1. hafnium titanium oxide HfTiO4 in Pmma, No. 51, element: O, temperature: 1200, vacancies: 2: PET-MAD corrected by r²SCAN+U, by classical dynamics (remark: from simulated cells that differ widely) log ionic conductivity of O (or its upper limit) at 1200 K with 2% of its sites empty -0.95 log₁₀ of S/cm, activation energy of O's diffusion with 2% of its sites empty, in dynamics under a potential corrected by DFT 0.21 eV